ordered Mg0.125Zn0.875O [P3m1, no. 156], (0001)-plane biaxial strain: +1.5% by HSE06 -> calculated band gap 2.8 eV
TiV2Si2 [P4/mbm, no. 127] by HSE06 -> calculated band gap 0.0 eV
MgSn2P2 [Cmc2_1, no. 36] by vdW-DF3-opt2 (remark: doubtful: so small a gap may close between the k-points) -> calculated band gap 0.0 eV
ordered AlP0.8As0.2 [R3m, no. 160] by PBEsol -> calculated band gap 1.2 eV
ordered Ba0.25Sr0.75O [Pm-3m, no. 221], (001)-plane biaxial strain: +2% by HISS -> calculated band gap 4.4 eV
WPd3 [I4/mmm, no. 139], +2% strain along [110], no Poisson relaxation by HSE06 -> calculated band gap 0.0 eV
wolframite-type ScTaO4 [P2/c] by PBEsol -> calculated band gap 4.1 eV
VRhGe [F-43m, no. 216] by PBE0-1/3 -> calculated band gap 2.7 eV
NbWTi2Si4 [Pmm2, no. 25] by BEEF-vdW -> calculated band gap 0.0 eV
Al2CS [P-4m2, no. 115] by HSE06 -> calculated band gap 1.2 eV
Cu2CdSnSeTe3 [Cm], +1.5% uniaxial strain along [010] by HSE06 -> calculated band gap 0.6 eV
ordered Mg2Ta0.5Nb0.5N3 [Cm, no. 8], pressurized to 10 GPa by HSE06 -> calculated band gap 2.7 eV